When a C atom (bonded to 3 H and Ga; one of 3 alike) of intact adsorbed GaMe3 on clean Ge(100)-p(2×2) surface with asymmetric dimers (adsorbed at a surface density of 0.78 × 10¹⁴ per cm²) is calculated with r2SCAN ΔSCF on r2SCAN+rVV10 geometries (remark: not checked against measurements; at best metastable, as a reacted form is lower), the C 1s core-level shift relative to C bonded to 3 H and Ga in gas-phase GaMe3 is -2.19 eV, the initial-state contribution to the C 1s core-level shift relative to C bonded to 3 H and Ga in gaseous GaMe3 is -0.29 eV and the ΔEFS for C 1s relative to C bonded to 3 H and Ga in gaseous GaMe3 is -1.90 eV.
When a Zn atom (bonded to 5 O; to 4 O without the defect; 2.53 Å from the defect) at interstitial H (charge +1; as a hydroxyl; nearest metals Ga at 2.2 Å, Ga at 2.4 Å, Zn at 2.5 Å, Zn at 2.7 Å and Zn at 2.9 Å) in amorphous Ga-Zn-O with Ga:Zn = 1:2 is calculated with HSE06 on r2SCAN geometries (remark: such values missed their lab check; a learned potential made the glass), the C_Q(⁶⁷Zn) is -20.4 MHz.
We ran DFT-r2SCAN on substitutional P on the Si site with added H near the SiO₂/4H-SiC{0001} interface (at a depth of 5.8 Å in 4H-SiC, measured from interface 1 between its Si face (0001) and SiO₂) (remark: one site in one model; not checked against measurements) and found that its dissociation energy for release of a free H atom, defect charge q = +1 in both initial and final states is -0.61 eV.
We ran optB88-vdW on rev-vdW-DF2 geometries on an ordered monolayer of the phosphonic acid C4H11O3P (R-PO(OH)2 → RPO3* + H2, R = butyl) on clean aluminum (111) surface (coverage 4.15 molecules nm⁻², 2 per surface cell) (remark: not checked against measurements; a thicker slab binds a little more weakly) and found that its grafting energy per molecule from the vapour onto the ungrafted surface (favourable when negative) is -3.80 eV.
We ran HSE06//r2SCAN+rVV10 on clean adatom/rest-atom reconstructed Si(111)-(2×2) after uptake of 7.8 HCl/nm² (1.53 nm² surface cell) (remark: a rebuilt layer, which a real surface needn't reach; r2SCAN+rVV10 missed its lab check on level shifts) and found that its highest occupied energy level in the top half of the slab with respect to vacuum is -6.14 eV and its conduction band edge of the slab's upper half on the absolute (vacuum) scale is -4.36 eV.
When the surface reaction MoCl₅(ads) + SiH₃(ads) → MoCl₄(ads) + SiH₃Cl(ads) on Si-terminated Mo₅Si₃(110) is calculated with harmonic transition-state theory on optB88-vdW//rev-vdW-DF2 (remark: the same calculation in rev-vdW-DF2 missed its lab check on barriers; a much lower path may exist; only an estimate, as no saddle converged; further bonds break past the saddle), the log10 of the forward rate constant in s⁻¹ at 200 °C, per site at unit coverages is -11.5, the log10 of the forward rate constant in s⁻¹ at 300 °C, per site at unit coverages is -7.0 and the log10 of the forward rate constant in s⁻¹ at 400 °C, per site at unit coverages is -3.8.
When the product complex of the gas-phase ligand exchange Al(CH3)2Cl + SnCl4 → Al(CH3)Cl2 + Sn(CH3)Cl3 (singlet) is calculated with ωB97X-D3(BJ), the molar entropy at 298 K and 1 bar referenced to the isolated reactants is -166.3 J/(mol K), the r(Al–Cl) for the extra bond linking the two reactants is 2.36 Å, the Mayer bond order (MBO) of the additional Al–Cl bond linking the reactants is 0.54 and the Hirshfeld charge of the first reactant fragment is 0.02 e.
We ran rev-vdW-DF2 on the reaction CH2OH* → CHOH* + H* on Al-terminated D023-ZrAl3(110) (remark: this method missed its lab check) and found that its Ea from the adsorbed reactant is 1.41 eV.
When the point defect Rh_Ga in GaP (net magnetization 3 μB (q = -1), 2 μB (q = -2)) is calculated with DFT-HSE06, the trap level Et − Ev (−1/−2) is 1.79 eV and the trap depth Ec − Et (−1/−2) is 0.47 eV.
When the As_Ge–Va_Ge center in rutile GeO₂ (charge -2, spin 1/2, about C1 symmetry, nucleus: Ge with 6 O at 1.87 to 1.92 Å, 1.92 Å from the atom with the most spin) is calculated with r2SCAN on HSE06 geometries (remark: the isotropic part lacks core polarization), the isotropic hyperfine coupling A_iso of the ⁷³Ge nucleus is 11.0 MHz and the anisotropic ⁷³Ge hyperfine coupling constant b (A∥ = a + 2b) is 0.29 MHz.
When the reaction PtF₄* → PtF₃* + F* on Si-terminated PtSi(011) (axes b < a < c) precovered with 12.7 Pt per nm² (surface cell area 1.58 nm²) is calculated with r2SCAN+rVV10//rev-vdW-DF2 (remark: the same calculation in rev-vdW-DF2 missed its lab check on clean surfaces' barriers; the surface itself rearranges; the layer rearranges into a lower form than its reference; an adsorbed state may be short-lived; the layer has a lower arrangement that the search missed; counts from the reactant's rearranged layer; the top may be too high, as its layer is in a higher form than the reactant's; the layer is metastable), the Ea from the adsorbed reactant is 0.20 eV.
When Cr on Al's site in α-Al2O3 (space group R-3c) (charge -2, spin 5/2, about C3 symmetry, nucleus: O with 4 Al at 1.86 to 1.98 Å, 2.99 Å from the atom with the most spin, mean of 3 alike) is calculated with DD-PBE0 on HSE06 geometries, the ¹⁷O isotropic hyperfine coupling constant is -4.28 MHz, the ¹⁷O dipolar hyperfine coupling T (A∥ = a_iso + 2T) is -0.74 MHz, the electric quadrupole interaction constant eQV_zz/h of O-17 is 2.27 MHz and the net unpaired spin inside the atomic Voronoi polyhedron is 0.029 electrons.
When interstitial As in 4H-SiC (space group P63mc) is calculated with DFT-r2SCAN (remark: the spin is unsure; a lower state may be missing; the guest may have taken a host atom's site; this charge state isn't settled), the As site-projected magnetic moment inside the PAW augmentation sphere, defect charge +1 is 0.00 μ_B.
When the third intermediate in breaking the Al-As bond of the AlAs model cluster Al(OH)₂(H₂O)-AsH₂ with H₃PO₄ in water (3 further explicit waters, etchant at 1 mol/L, a path on which the metal first binds the new group; at this point: with the bond whole and a new group other than water on the metal) is calculated with B3LYP-D4/C-PCM, the d(Al–As) for the bond to the leaving group is 2.789 Å.
When an In atom (bonded to 6 O at 2.09 to 2.54 Å) in non-crystalline In–Ga–Zn oxide with [In]:[Ga]:[Zn] = 3:1:1 (quenched sample no. 8, free of defects) is calculated with HSE06 on r2SCAN geometries (remark: such values missed their lab check, which had only other elements; a learned potential made the glass; the sign means little, as η is near 1), the nuclear quadrupole interaction constant C_Q(¹¹⁵In) is 195 MHz.
We ran DFT-HSE06 on the point defect Cu_Al in ordered AlSb₀.₁₂₅As₀.₈₇₅ (space group #216) (ordered alloy, 16e, local environment 3As+1Sb, average bond 2.49 Å) (remark: may be too deep; less sure for a partly filled d or f shell; this method missed its lab check) and found that its trap level Et − Ev (−1/−2) is 1.26 eV and its trap depth Ec − Et (−1/−2) is 0.40 eV.
When a C atom (in CH3In; bonded to 3 H and In) of reacted InMe3 (split into CH3In (on Co and Si), CH3 (on Co and Si) and CH3 (on Si)) on (111)-oriented CoSi₂ with a bare surface ending in the atomic planes Si, Co, Si (adsorbed at a surface density of 0.91 × 10¹⁴ per cm²) is calculated with r2SCAN ΔSCF on r2SCAN+rVV10 geometries (remark: its lab check passed, but had no case like this; other products may be lower), the C 1s core-level binding energy (CLBE, Fermi-level reference, aligned to one measured peak) is 283.55 eV.
When Mg on Zr's site in monoclinic ZrO2 (space group P21/c) (net spin 2 μB at charge +2 and 1 μB at charge +1) is calculated with DFT-HSE06 (remark: the same atoms are lower as another defect; the host also self-traps holes; such energies were too low in their lab check), the vertical photoionisation energy for hole release from charge state +2 is 1.53 eV.
We ran HISS on the Be_Ga–Va_Ga center in GaAs (net magnetization 2 μB (q = -2), 1 μB (q = -3)) (remark: the pair isn't bound at some charges; such values missed their lab check) and found that its vertical photoluminescence energy for electron capture at charge -2 is 0.48 eV, its E_opt (vertical), electron photoionization to the conduction band from charge -3 is 1.06 eV, its vertical emission energy for recombination of a valence band hole with the defect in charge state -3 is 0.65 eV and its vertical photoionisation energy for hole release from charge state -2 is 1.23 eV.
We ran DFT-r2SCAN on an O atom (bonded to 1 In and 2 Ga at 1.84 to 2.18 Å) (the lower in coupling of 2 such) in amorphous In-Ga-O with In:Ga = 1:1 (quenched sample no. 7, free of defects) (remark: such values missed their lab check; a learned potential made the glass) and found that its ¹⁷O quadrupole coupling C_Q (eQV_zz/h) is 4.70 MHz and its ηQ is 0.77.
When the point defect Fe_Ru in Ru₂Al₃ (space group #139) (chemical potentials bounded by the elemental phases or spontaneous vacancy formation, competing compounds not considered) is calculated with optB86b-vdW on r2SCAN geometries (remark: not checked against measurements), the solution energy of Fe under Ru-rich conditions, relative to bulk Fe is 1.24 eV and the solution energy of Fe under Al-rich conditions, relative to bulk Fe is -0.43 eV.
We ran r2SCAN-D4//ωB97X-D3(BJ) on the gas-phase dissociative ionization e⁻ + SeMePh → SeMe + Ph⁺ + 2 e⁻ (remark: not checked against measurements) and found that its thermodynamic threshold energy at 0 K is 11.22 eV.
We ran DFT-r2SCAN on an H atom (neighbours Zn at 1.65 Å (which has 3 O), Zn at 1.72 Å (3 O), Zn at 2.11 Å (4 O); nearest O at 2.50 and 2.65 Å) at interstitial H (charge -1; as H on metal; nearest metals Zn at 1.7 Å, Zn at 1.7 Å, Zn at 2.1 Å, Zn at 2.6 Å and In at 3.1 Å) in amorphous In-Zn-O with In:Zn = 1:5 (remark: such values missed their lab check, which had only other elements; a learned potential made the glass; usually not the lowest form at this charge) and found that its ²H quadrupole coupling constant C_Q is 0.066 MHz and its ηQ is 0.38.
We ran HSE06 on r2SCAN geometries on a Ga atom (bonded to 4 O; to 5 O without the defect; 2.28 Å from the defect) at an O vacancy holding two H (charge +2; as one H on metal and a hydroxyl; the missing O was bonded to 2 Ga and 2 Zn; nearest metals Zn at 1.5 Å, Ga at 1.9 Å, Zn at 2.2 Å, Ga at 2.3 Å and Ga at 3.3 Å) in non-crystalline In–Ga–Zn oxide with [In]:[Ga]:[Zn] = 1:3:2 (remark: such values missed their lab check; a learned potential made the glass) and found that its ⁷¹Ga NMR quadrupolar coupling parameter C_Q is 22.8 MHz.